Q: What does ωB97M-V/SMD//B3LYP-D4 give for the first intermediate in the aqueous cleavage of the Si-H bond of Si-H at a corner of a ten-atom cage cut from silicon and capped with H, as on a (111) face (a cluster model of silicon) by OH⁻ with N(CH3)4⁺ (3 further explicit waters, etchant at 1 mol/L, its parts already together, associative path; at this point: adduct)?
A: The Wiberg bond index of the Si–H bond to the leaving group is 0.89, the IAO charge on the central Si atom is 0.51 e, the q_IAO(leaving H) is -0.15 e and the bond order (Wiberg) of the new Si–O linkage is 0.50.

Task: estimate the ωB97M-V/SMD//B3LYP-D4 result for the first transition state in the aqueous oxidation of the Si-H bond of SiH-H on an edge of a ten-atom cage cut from silicon and capped with H, as on a (100) face (a cluster model of silicon) by H2O2 with F⁻ (3 further explicit waters, etchant at 1 mol/L, its parts already together, multistep oxidation; at this point: Si-O forms and 2 H transfers).
Answer: Wiberg bond index of the Si–H bond to the leaving group 0.93, IAO charge on the central Si atom 0.40 e, q_IAO(leaving H) -0.14 e and Wiberg bond order (WBO) of the forming silicon–oxygen bond 0.20